With vdW-DF-cx, we obtain for AsTeSe₂ in #1 a magnetic moment per atom of 0.00 μB per atom.
Calculations on U2Re3Si5 in P4/mnc with r2SCAN yield a maximum local magnetic moment of 2.03 μB, a spontaneous magnetization of 0.00 T, an absolute spin polarisation at the Fermi level of 0.00 % and a magnetic energy difference ΔE = E_other − E_FM (lowest-energy other order) of -10 meV per magnetic atom.
Calculations on magnesium orthotellurate in #148 with HSE06 yield a magnetic moment per atom of 0.00 μB per atom.
Calculations on sulfur-site phosphorus (PS) in scandium(III) sulfide in #70 with r2SCAN, against HSE06's band edges yield a position of the defect's donor level below E_CBM of 1.23 eV, a depth of the deepest CTL from the closest band edge of 0.79 eV, an acceptor ionization energy of 0.79 eV, a classical capture barrier height in the configuration coordinate diagram of 0.29 eV and a photon energy at the acceptor emission maximum of 0.74 eV.
Calculations on FeTe8S7O32 in P1 with r2SCAN (remark: the magnetic order is undecided) yield a magnetic moment per atom of 0.08 μB per atom.
Calculations on BaAg₂S₂ in #164 with r2SCAN+rVV10 yield a bulk modulus B_0 of 59 GPa.
Calculations on HoCoC in #131 with r2SCAN yield a G of 69 GPa and an E-modulus of 178 GPa.
With r2SCAN, we obtain for Zr9O2N4 in P-3c1 a mass density of 6.97 g/cm3, an E_hull (compound itself excluded from the hull) of 29 meV/atom, a cohesive energy per atom of 6.89 eV/atom and a D(E_F) of 0.37 per eV per atom.
With r2SCAN+U, we obtain for nickel(II) sulfate in #63 a G of 59 GPa and an E-modulus of 146 GPa.
Calculations on niobium germanium carbide MAX phase in #194 with PBEsol yield a calculated E_gap of 0.00 eV. In experiments on it, the band gap is 0 eV (a metal, no gap).
With HSE06+D3, we obtain for Pb₇CdTi₁₂O₃₂ in #8 a calculated E_g^SOC of 2.81 eV, a mass density of 6.46 g/cm3 and an E_hull (compound itself excluded from the hull) of 44 meV/atom.
Calculations on G-phase Sc₆Ni₁₆Si₇ with r2SCAN yield a heat of formation of -0.77 eV/atom.
With r2SCAN, we obtain for PbMn7O12 in Im-3 a G of 82 GPa and an E-modulus of 218 GPa.
With r2SCAN, we obtain for NaTa₃O₈ in #72 an electronic part of the relative permittivity at the r²SCAN level of 5.18.
Calculations on Ti₅In₂Al in #139 with r2SCAN+rVV10 yield a G of 54 GPa and an E-modulus of 139 GPa.
Calculations on cobalt chromite spinel (transition: Curie) with HSE06 fit to orders yield a θ_CW (HSE06, fit to magnetic configurations) of -288 K. Experiment gives it a Curie-Weiss temperature of -650 K (spinel).
Calculations on the (001) surface of MgZr4N5 in I4/m (slab: large) with RPBE yield an E_ad of F using RPBE of -2.012 eV.
With r2SCAN, we obtain for Pb₁₅Tm₈GeSb₈O₄₈ (100) in #1 (remark: perhaps lowered by a distortion) a γ_surf of 1.13 J/m^2.
Calculations on SbAs₂TeSe₂ in #164 with r2SCAN+D4 yield a magnetic moment per atom of 0.00 μB per atom.
Calculations on Nb₂Te in #129 with r2SCAN yield a G of 28 GPa and an E-modulus of 71 GPa.
With r2SCAN+rVV10, we obtain for the (102) surface of AgZn2InTe4 in I-4 (remark: may be polar) a γ_surf of 0.51 J/m^2.
With r2SCAN, we obtain for the (510) surface of Ni2PtSi4 in C2/m (no spin) a γ_surf of 1.65 J/m^2.
Calculations on copper(I) fluoride in #225 with r2SCAN yield a volume of 11.3 Å3/atom.
Calculations on HgZn₂Se₃ (010) in #9 with the study of adsorption in HSE06 (starting from r2SCAN+rVV10's structures) yield an oxygen adsorption energy calculated with the HSE06 hybrid functional of 2.57 eV, a sulfur adsorption energy calculated with the HSE06 hybrid functional of 0.94 eV and a ΔΔE_ads(O − S) from HSE06 hybrid DFT of 1.63 eV.